First-principles data

DFT-PBEsol gives orthorhombic BaInGaO₄ (Imma) a G_Hill of 24.48 GPa, a Hill-averaged Young's modulus of 68.85 GPa, a Poisson's ratio (Hill) of 0.407, a polycrystalline longitudinal elastic wave velocity v_l of 4.974 km/s, an isotropic aggregate V_S of 1.974 km/s and a Debye temperature Θ_D from the average sound velocity of 272.6 K. r2SCAN+D3(BJ) gives monoclinic Nb₂MoSe₆ (C2/m) a cell length a of 16.33 angstrom, a b of 3.439 angstrom, a cell parameter along the c axis of 7.484 angstrom, a density of 6.391 g/cc, a nearest-neighbor distance averaged over all atoms of 2.534 angstrom and an angle between the a and c axes of the conventional cell of 110.9 °. DFT-PBEsol predicts that the (010) surface of Au7Zn2Ga2 (Imm2) (12.4 Å film) has a work function Φ of 4.78 eV. hybrid DFT (HSE06) gives a (100) slab of tetragonal Sc₄GeS₃ (I4/mmm) (13.1 Å thick) a density of electronic states g(E) within roughly 0.2 eV on either side of the Fermi level of 0.327 states/eV per atom. HSE12 gives a (010) slab of orthorhombic InTiF₅ (Imm2) (13.4 Å thick) a valence band maximum below the vacuum level of 7.23 eV. vdW-DF-cx predicts that the (100) surface of CsGaH4 (Pnma) (9.9 Å film) has a valence band maximum below the vacuum level of 5.93 eV. DFT-PBEsol gives a (101̄0) slab of hexagonal La₂Cu₃Al (P6₃/mmc) (9.6 Å thick) a γ_surf of 1.09 J m-2. DFT-PBEsol gives an aluminum atom occupying a cadmium lattice site in monoclinic CdHgZn₂S₄ (Pm) (1 out of 4) a ΔE_sub of -0.32 eV. DFT (r2SCAN) gives a tin atom occupying an aluminum lattice site in hexagonal GaAl₂C (P6₃/mmc) (1 out of 36) a cell length a of 3.064 angstrom, a cell parameter along the c axis of 13.24 angstrom, an average distance from the dopant site to its 3 nearest neighbors of 2.287 angstrom and a ΔV_atom/V_atom of 0.828 %. DD-RSH-CAM predicts that a neutral vacant gallium site in tetragonal InGaAl₂N₄ (I4̄2m) (calculated in a cell of 32 atoms) has a theoretical HOMO-LUMO gap of 1.170 eV, a net spin magnetic moment per cell of 3 μ_B and a max. atomic spin moment m_s of 0.534 μ_B. HISS gives tetragonal Mg₂ZrPb (P4/mmm) a density of electronic states g(E) within roughly 0.4 eV on either side of the Fermi level of 0.364 states/eV per atom. hybrid DFT (HSE06) predicts that a neutral carbon self-interstitial in hexagonal Zr₃CN₂ (P6̄m2) (36-atom cell, chemical potentials of the pure elements) (remark: doubtful: it includes the strain energy of another functional's geometry) has an energy of formation of 3.53 eV.